Compound; Case; Functional; Remark; Stable charge state across the a-HfO2 band gap [e]
O vacancy with 2 added F atoms near the amorphous HfO2/amorphous SiO2 interface; 1.5 angstroms inside the SiO2 (amorphous) from interface 1; HSE06; "one site in one model; shallow levels aren't counted"; 0.00